We ran LAK on r2SCAN geometries on an O atom (bonded to 1 In and 2 Zn; to 2 In and 2 Zn without the defect; 1.92 Å from the defect) at an O vacancy holding one H (charge +1; as H on metal; the missing O was bonded to 1 In, 1 Ga and 1 Zn; nearest metals In at 2.1 Å, Zn at 2.4 Å, Ga at 3.3 Å, In at 3.5 Å and Zn at 3.7 Å) in amorphous InGaZnO4 of low density (5.24 g/cm³) (remark: such values missed their lab check; a learned potential made the glass; includes a lasting rearrangement of the glass; the sign means little, as η is near 1) and found that its quadrupole coupling C_Q of ¹⁷O is 5.20 MHz.